cubic Ta [#229], fully relaxed (112)[11-1] shear deformation by RPBE → shear stress (true) at 1.4% applied shear strain 0.74 GPa, shear stress (true) at 3.5% applied shear strain 1.92 GPa, shear stress (true) at 7% applied shear strain 3.70 GPa, shear stress (true) at 8.8% applied shear strain 4.28 GPa, shear stress (true) at 10.5% applied shear strain 4.42 GPa
cubic Pt [#225], fully relaxed (001)[110] shear deformation by r²SCAN (remark: a lower, probably false magnetic state was set aside; sensitive to the electronic smearing; past the first instability in r2SCAN) → shear stress (true) at 7% applied shear strain 3.03 GPa, shear stress (true) at 10.5% applied shear strain 3.74 GPa, shear stress (true) at 11.4% applied shear strain 3.87 GPa, shear stress (true) at 12.2% applied shear strain 3.97 GPa, shear stress (true) at 14% applied shear strain 4.06 GPa, shear stress (true) at 15.8% applied shear strain 3.97 GPa
cubic Si [#227], fully relaxed (001)[110] shear deformation by r²SCAN → shear stress (true) at 21% applied shear strain 14.9 GPa, shear stress (true) at 24.5% applied shear strain 16.3 GPa, shear stress (true) at 28% applied shear strain 16.9 GPa, shear stress (true) at 29.8% applied shear strain 16.8 GPa, shear stress (true) at 31.5% applied shear strain 16.2 GPa
tetragonal ZrO₂ [#137], tetragonal structure, in shear on (010) along [001], other stresses relaxed by RPBE (remark: the crystal gave way at the first strain) → shear stress (true) at 0.35% applied shear strain -0.07 GPa